Computed values

1. free-standing (100) slab of cubic (Fm-3m) ZrO2 with 6 cation layers, with 1 H2O taken up on each face per 26 Å² cell: r2SCAN+rVV10 (remark: not checked against measurements; the film left that phase as it relaxed, and what it became depends on the search) excess stress per surface in the direction of the 5.08 Å cell edge (positive values tensile) -0.68 N/m, half the slab's total excess 2D stress perpendicular to the 5.08 Å lattice vector (tensile positive) -0.13 N/m, magnitude of the excess stress σ_xy per face (x along the 5.08 Å cell edge) 2.08 N/m